With optB88-vdW//rev-vdW-DF2, we obtain for SiH3N(CH3)2 adsorbed on Si-terminated tetragonal MoSi2(112) precovered with 8.1 CO per nm² (cell cross-section 1.24 nm^2) (remark: the same calculation in rev-vdW-DF2 missed its lab check on clean surfaces; the surface itself rearranges; the layer rearranges into a lower form than its reference; the layer has a lower arrangement that the search missed; may include a further rebuilding of the surface) an adsorption energy (negative values indicate binding) of -0.56 eV. Calculations on an O atom (neighbours Ga at 1.91 Å (which has 4 O), Ga at 1.92 Å (4 O), Ga at 1.98 Å (4 O); 2.19 Å from the defect) at an O vacancy (charge +2; the missing O was bonded to 3 Ga; nearest metals Ga at 1.8 Å, Ga at 1.8 Å, Ga at 2.3 Å, Zn at 3.3 Å and Zn at 3.4 Å) in amorphous Ga-Zn oxide (Ga:Zn = 1:1) (1 eV broadening, energy scale calibrated to ZnO's measured peak) with LAK with a full core hole on r2SCAN geometries (remark: not checked against measurements; a learned potential made the glass; includes a lasting rearrangement of the glass) yield an O K-edge XANES peak height (absolute cross section, peak 1 of 2) of 1.30 Mb and an O K-edge absorption cross section at the 2nd of 2 peaks of 1.04 Mb. With rev-vdW-DF2, we obtain for C2H5 adsorbed on Ir(111) precovered with 7.8 CO per nm² (1.03 nm² cell) (remark: this method missed its lab check on clean surfaces; the layer rearranges into a higher form than its reference, and a lower one may exist) a formation energy ΔEf with respect to gaseous CH4 and H2 of 1.30 eV and an E_ads − E_ads(clean surface), positive if weaker of 0.52 eV. Calculations on a C atom (in C2H5Zn; bonded to 2 H, C and Zn) of reacted ZnEt2 (split into C2H5Zn (on Ge and O) and C2H5 (on Si)) on (100) surface of Si0.5Ge0.5 with each dimer capped by OH at silicon and H at germanium, the groups alternating sides along the row (adsorbate coverage of 0.82 per nm²) with r2SCAN on r2SCAN+rVV10 geometries (remark: one random arrangement of the alloy; other products may be lower) yield a ground-state Bader charge of C of -0.31 e, a Bader charge on C in the core-hole state, including the charge of the hole of -1.14 e and an adsorbate's uptake of Bader electrons in response to core ionisation (overstates the charge transfer) of 0.36.